Relaxed structures from a DFT study of IrF5 adsorbed on Ir(100)

They can include metastable forms and reference structures, such as a clean host or a free molecule. Learned potentials proposed many of the starting structures, and made any amorphous part.

A slab (F5Ir81), relaxed in rev-vdW-DF2 with the first 48 atoms held:
86
Lattice="10.9144 0 0 0 10.9144 0 0 0 25" pbc="T T F"
Ir 0 0 6
Ir 2.729 0 6
Ir 5.457 0 6
Ir 8.186 0 6
Ir 0 2.729 6
Ir 2.729 2.729 6
Ir 5.457 2.729 6
Ir 8.186 2.729 6
Ir 0 5.457 6
Ir 2.729 5.457 6
Ir 5.457 5.457 6
Ir 8.186 5.457 6
Ir 0 8.186 6
Ir 2.729 8.186 6
Ir 5.457 8.186 6
Ir 8.186 8.186 6
Ir 1.364 1.364 7.929
Ir 4.093 1.364 7.929
Ir 6.822 1.364 7.929
Ir 9.55 1.364 7.929
Ir 1.364 4.093 7.929
Ir 4.093 4.093 7.929
Ir 6.822 4.093 7.929
Ir 9.55 4.093 7.929
Ir 1.364 6.822 7.929
Ir 4.093 6.822 7.929
Ir 6.822 6.822 7.929
Ir 9.55 6.822 7.929
Ir 1.364 9.55 7.929
Ir 4.093 9.55 7.929
Ir 6.822 9.55 7.929
Ir 9.55 9.55 7.929
Ir 0 0 9.859
Ir 2.729 0 9.859
Ir 5.457 0 9.859
Ir 8.186 0 9.859
Ir 0 2.729 9.859
Ir 2.729 2.729 9.859
Ir 5.457 2.729 9.859
Ir 8.186 2.729 9.859
Ir 0 5.457 9.859
Ir 2.729 5.457 9.859
Ir 5.457 5.457 9.859
Ir 8.186 5.457 9.859
Ir 0 8.186 9.859
Ir 2.729 8.186 9.859
Ir 5.457 8.186 9.859
Ir 8.186 8.186 9.859
Ir 1.375 1.355 11.828
Ir 4.082 1.355 11.828
Ir 6.822 1.365 11.803
Ir 9.549 1.365 11.803
Ir 1.375 4.103 11.828
Ir 4.082 4.102 11.828
Ir 6.822 4.092 11.803
Ir 9.549 4.092 11.803
Ir 1.35 6.807 11.824
Ir 4.107 6.807 11.824
Ir 6.812 6.832 11.828
Ir 9.56 6.832 11.828
Ir 6.812 9.539 11.828
Ir 9.56 9.539 11.828
Ir 1.35 9.565 11.824
Ir 4.107 9.565 11.824
Ir 2.729 8.186 13.53
Ir 5.487 0.03 13.636
Ir 8.186 0.008 13.634
Ir 10.885 0.03 13.636
Ir 5.466 2.729 13.634
Ir 8.186 2.729 13.634
Ir 10.906 2.729 13.634
Ir 5.487 5.428 13.636
Ir 8.186 5.449 13.634
Ir 10.885 5.428 13.636
Ir 2.729 0.045 13.716
Ir 2.729 2.729 13.651
Ir 2.729 5.412 13.716
Ir 5.502 8.186 13.715
Ir 8.186 8.186 13.651
Ir 10.869 8.186 13.716
F 2.729 6.162 15.803
F 0.705 8.186 15.803
F 4.752 8.187 15.803
F 2.728 10.21 15.803
Ir 2.729 8.186 15.874
F 2.727 8.186 17.822

A slab (F5Ir81), relaxed in rev-vdW-DF2 with the first 48 atoms held:
86
Lattice="10.9144 0 0 0 10.9144 0 0 0 25" pbc="T T F"
Ir 0 0 6
Ir 2.729 0 6
Ir 5.457 0 6
Ir 8.186 0 6
Ir 0 2.729 6
Ir 2.729 2.729 6
Ir 5.457 2.729 6
Ir 8.186 2.729 6
Ir 0 5.457 6
Ir 2.729 5.457 6
Ir 5.457 5.457 6
Ir 8.186 5.457 6
Ir 0 8.186 6
Ir 2.729 8.186 6
Ir 5.457 8.186 6
Ir 8.186 8.186 6
Ir 1.364 1.364 7.929
Ir 4.093 1.364 7.929
Ir 6.822 1.364 7.929
Ir 9.55 1.364 7.929
Ir 1.364 4.093 7.929
Ir 4.093 4.093 7.929
Ir 6.822 4.093 7.929
Ir 9.55 4.093 7.929
Ir 1.364 6.822 7.929
Ir 4.093 6.822 7.929
Ir 6.822 6.822 7.929
Ir 9.55 6.822 7.929
Ir 1.364 9.55 7.929
Ir 4.093 9.55 7.929
Ir 6.822 9.55 7.929
Ir 9.55 9.55 7.929
Ir 0 0 9.859
Ir 2.729 0 9.859
Ir 5.457 0 9.859
Ir 8.186 0 9.859
Ir 0 2.729 9.859
Ir 2.729 2.729 9.859
Ir 5.457 2.729 9.859
Ir 8.186 2.729 9.859
Ir 0 5.457 9.859
Ir 2.729 5.457 9.859
Ir 5.457 5.457 9.859
Ir 8.186 5.457 9.859
Ir 0 8.186 9.859
Ir 2.729 8.186 9.859
Ir 5.457 8.186 9.859
Ir 8.186 8.186 9.859
Ir 1.356 1.356 11.827
Ir 4.093 1.374 11.802
Ir 6.83 1.356 11.827
Ir 9.55 1.352 11.83
Ir 1.374 4.093 11.802
Ir 4.093 4.093 11.803
Ir 6.812 4.093 11.802
Ir 9.55 4.093 11.793
Ir 1.356 6.83 11.827
Ir 4.093 6.812 11.802
Ir 6.83 6.83 11.827
Ir 9.55 6.834 11.829
Ir 1.352 9.55 11.83
Ir 4.093 9.55 11.793
Ir 6.834 9.55 11.83
Ir 9.55 9.55 11.84
Ir 2.758 0.004 13.623
Ir 5.428 0.004 13.623
Ir 2.732 2.732 13.636
Ir 5.454 2.732 13.636
Ir 0.004 2.757 13.623
Ir 8.182 2.758 13.623
Ir 0.004 5.428 13.623
Ir 8.182 5.428 13.623
Ir 2.732 5.454 13.636
Ir 5.454 5.454 13.636
Ir 2.757 8.182 13.623
Ir 5.428 8.182 13.623
Ir 0.029 0.03 13.717
Ir 8.156 0.029 13.717
Ir 0.03 8.157 13.717
Ir 8.157 8.156 13.717
Ir 9.551 9.55 15.77
F 0.06 0.057 15.869
F 8.13 0.059 15.87
F 0.058 8.127 15.869
F 8.128 8.129 15.869
F 9.551 9.55 17.675
